DFT results

DFT (PBE) predicts that NiSi2 (Fm-3m) has an electronic DOS in a window of about ±0.2 eV centered on the Fermi energy of 0.304 states/eV per atom and a mean magnitude of the group velocity on the Fermi surface of 6.816 10⁵ m/s.

DFT (PBE) predicts that Pd₃Ir₂ (Immm, no. 71) has an electronic DOS in a window of about ±0.2 eV centered on the Fermi energy of 1.341 states/eV per atom.

SCC-DFTB (tight binding) gives a β-tin elemental silicon(001) slab (slab thickness = 10.5 Å) (remark: doubtful) an electronic DOS in a window of about ±0.2 eV centered on the Fermi energy of 0.461 states/eV per atom.

DFT-LDA gives a NiAs-type nickel bismuthide(101̄0) slab (slab thickness = 7.2 Å) an electronic DOS in a window of about ±0.2 eV centered on the Fermi energy of 0.929 states/eV per atom.

DFT (PBEsol) gives a fluorite-type lanthanum dihydride(110) slab (Fm3̄m, no. 225) (slab thickness = 9.9 Å) an electronic DOS in a window of about ±0.2 eV centered on the Fermi energy of 0.327 states/eV per atom.

DFT (PBEsol) gives a Si₃C(112̄0) slab (R3m, no. 160) (slab thickness = 9.9 Å) an electronic DOS in a window of about ±0.2 eV centered on the Fermi energy of 0.306 states/eV per atom.

r2SCAN meta-GGA gives the (11-20) surface of WMoC2 (P-6m2) (4.3 Å film) an electronic DOS in a window of about ±0.2 eV centered on the Fermi energy of 0.614 states/eV per atom.

r2SCAN meta-GGA predicts that a (100)-oriented slab of ordered W₀.₅Mo₀.₅Si₂ (~8 Å slab cut parallel to {001} of the tetragonal parent structure, with As occupying the outermost Si sites) has an electronic DOS in a window of about ±0.2 eV centered on the Fermi energy of 0.710 states/eV per atom.